First-principles data

| Crystal | Space group | Case | Theory | Remark | Result |
|---|---|---|---|---|---|
| magnesium germanium phosphide | I-42d | bismuth substituting for germanium (Bi<sub>Ge</sub>), 1 out of 8 | PET-OMAD-S+D3(BJ) (machine-learned potential) | - | substitution energy 1.6 eV |
| Al<sub>4</sub>AsP<sub>3</sub> | Pm-3m | - | GGA-PBE | - | formation energy per atom -0.3 eV/atom |
| CdCl2-type cadmium bromide | - | 2D sheet, 1-layer-thick film | r2SCAN+D3(BJ) | - | electron affinity 3.6 eV |
| (11-20)-oriented BiSnCu<sub>2</sub> surface | P-6m2 | d<sub>slab</sub> = 8.5 Å | GGA-PBEsol | - | mean nearest-neighbor separation 2.596 Å; slab thickness between the outermost nuclei 6.458 Å; closest atom–atom distance 2.488 Å |
| Ru<sub>6</sub>MoW | P-6m2 | neutral ruthenium-site vacancy (V<sub>Ru</sub>) (site 2 of 2), 24-atom host supercell | RPBE | - | density of states N(E) averaged over approximately E<sub>F</sub> ± 0.4 eV 1.011 states/eV per atom |
| Al<sub>2</sub>InScS<sub>6</sub> | R3 | germanium substituting for aluminum (Ge<sub>Al</sub>) (site 1 of 2), 1 out of 8 | PBE0 | doubtful | calculated largest spacing between adjacent energy levels near the Fermi level 1.333 eV; calculated gap between the highest occupied and lowest unoccupied levels 1.333 eV |
| (010)-oriented strontium magnesium fluoride surface | Cmc2<sub>1</sub> | d<sub>slab</sub> = 7.4 Å | PBE0@PBE | - | calculated band gap 9.2 eV |
| (010)-oriented Ti<sub>2</sub>SiGe surface | C2/m | d<sub>slab</sub> = 3.6 Å | LDA | - | density of states N(E) averaged over approximately E<sub>F</sub> ± 0.2 eV 1.602 states/eV per atom |
| (010)-oriented InSc<sub>3</sub>N<sub>4</sub> surface | C2/m | d<sub>slab</sub> = 6.5 Å | GGA-PBE | - | electron affinity 3.2 eV |
| CuZrSiAs | P4/nmm | - | rSCAN | - | density of states N(E) averaged over approximately E<sub>F</sub> ± 0.4 eV 0.173 states/eV per atom |
| SnMn<sub>3</sub> | P6<sub>3</sub>/mmc | - | GGA-PBE | - | magnetic moment per atom 1.3 Bohr magnetons per atom |
| (100)-oriented InLuO<sub>3</sub> surface | C2/m | d<sub>slab</sub> = 17.5 Å | PBE+D4 | - | valence band maximum below the vacuum level 6.2 eV |
| Ga3PSb2 | P3m1 | S substituting for P (site 1 of 2), 1 in 6 | GGA-PBE | - | a-axis lattice constant 4.245 Å; c-axis length 20.79 Å; average bond length at the dopant site (4 nearest neighbors) 2.624 Å; relative change in volume per atom 0.711 % |
| (001)-oriented B1 hafnium nitride surface | - | d<sub>slab</sub> = 13.5 Å | PBEsol+SOC | - | density of states N(E) averaged over approximately E<sub>F</sub> ± 0.2 eV 0.256 states/eV per atom |
| (11-20)-oriented VNbC surface | P3m1 | d<sub>slab</sub> = 4.5 Å | SevenNet-l3i5 (machine-learned potential) | - | surface energy γ 2.8 J m⁻² |
| Pt<sub>4</sub>Se<sub>7</sub>Te | Cm | 2D sheet, 2-layer | optB88-vdW | doubtful | work function Φ 5.0 eV |